La2Cu2Ga (space group C2/m), Au substituting for Cu, 1 in 14 | hybrid DFT (HSE06) | density of states within about 0.4 eV of the Fermi level: 0.678 states/eV per atom
C₂SiTi₃ MAX phase, Sb on the Si site (Sb_Si), 1 in 8 | vdW-DF3-opt1 | density of states within about 0.4 eV of the Fermi level: 0.320 states/eV per atom
triclinic MoN₇Ti₄Zr₂ (space group P1̄), neutral N vacancy (V_N) (next to 2 Mo and 4 Ti), 42-atom cell, from the pure elements | DFT (r2SCAN) | formation energy: 1.3 eV
NbW (space group Cmmm) | WC | density of states within about 0.2 eV of the Fermi level: 0.644 states/eV per atom | mean Fermi velocity: 7.330 10⁵ m/s
orthorhombic CoGe₃Pd₃Zr₂ (space group Amm2) | DFT (r2SCAN) | formation energy: -0.6 eV/atom
triclinic HKSe₃(001) slab (space group P1̄), 18.9 Å film | DFT (r2SCAN) (remark: doubtful: it includes the strain energy of another functional's geometry) | surface energy: 0.2 J/m2
tetragonal Ag₃AuY₂ (space group P4mm), Sr on the Y site (Sr_Y) (next to 6 Ag and 4 Au), 1 in 8 | AM05 (remark: doubtful: it includes the strain energy of another functional's geometry) | substitution energy: 1.1 eV
monoclinic F₂O₄Pb₂S (space group C2/c), Se on the F site (Se_F), 1 in 8 | r²SCAN+rVV10 | net spin moment of the cell: 1 μB | largest spin moment on one atom: 0.547 μB